DFT results

In2 Mg1 Ni1 Rh4 (#123), neutral antisite nickel on the magnesium sublattice (NiMg), supercell size: 32 atoms by PBEsol → mean density of states in a window of roughly ±0.4 eV centred on EF 0.828 states/eV per atom, spin polarization P close to the Fermi level -38.20 %, net magnetic moment of the simulation cell (spin only) 8.984 Bohr magnetons, maximum spin magnetic moment on a single atom 0.889 Bohr magnetons
C2 N3 Ta4 W1 (#156) by HSE06 → mean density of states in a window of roughly ±0.4 eV centred on EF 0.222 states/eV per atom
Ba5Ga2Al3Sn (P-6m2), neutral Sn vacancy, 44-atom cell by PBEsol (remark: doubtful) → mean density of states in a window of roughly ±0.4 eV centred on EF 0.449 states/eV per atom
Ti2Al3 (Fmmm) by AM05 → mean density of states in a window of roughly ±0.4 eV centred on EF 0.737 states/eV per atom
Ca2 Ir4 Mn1 P3 (#115), copper-for-iridium substitution (CuIr) (site 2 of 3), doped with 25% copper by r2SCAN+rVV10 (remark: not the ground state) → mean density of states in a window of roughly ±0.4 eV centred on EF 0.545 states/eV per atom, spin polarization P close to the Fermi level 6.40 %, net magnetic moment of the simulation cell (spin only) 3.461 Bohr magnetons, maximum spin magnetic moment on a single atom 3.508 Bohr magnetons
Cu1 Ga2 Ti6 (#189), hafnium-for-titanium substitution (HfTi) (12-fold site), on 1 of 18 sublattice sites by r2SCAN+SOC → mean density of states in a window of roughly ±0.4 eV centred on EF 1.038 states/eV per atom
damiaoite (PtIn₂), cobalt-for-platinum substitution (CoPt), on 1 of 8 sublattice sites by LDA → mean density of states in a window of roughly ±0.4 eV centred on EF 0.454 states/eV per atom
In1 Pd14 Zr1 (#123), neutral vacancy on the palladium sublattice (VPd) (site 5 of 5), supercell size: 32 atoms by r2SCAN+SOC → mean density of states in a window of roughly ±0.4 eV centred on EF 0.929 states/eV per atom
D019 WIr3 (P63/mmc), In substituting for Ir, 1 in 18 by PBEsol → mean density of states in a window of roughly ±0.4 eV centred on EF 0.600 states/eV per atom
Au10 Ba1 Ca1 (#47), neutral vacancy on the gold sublattice (VAu) (site 2 of 5), supercell size: 24 atoms by LDA → mean density of states in a window of roughly ±0.4 eV centred on EF 0.359 states/eV per atom
Al8 Cu3 Ir2 Ni3 (#99), neutral vacancy on the copper sublattice (VCu) (next to 8 Al, 5 Cu and 1 Ni), supercell size: 32 atoms by r²SCAN → mean density of states in a window of roughly ±0.4 eV centred on EF 0.346 states/eV per atom
C1 Hf3 N4 Zr2 (#160) by r2SCAN+D3(BJ)-ATM → mean density of states in a window of roughly ±0.4 eV centred on EF 0.273 states/eV per atom